{"compound": "orthorhombic Y4ZrN5", "space_group": "Immm", "method": "r²SCAN", "magnetic moment per atom [μB/atom]": 0.00}
{"compound": "LiZrPd6", "space_group": "P4/mmm", "method": "r²SCAN", "magnetic moment per atom [μB/atom]": 0.00}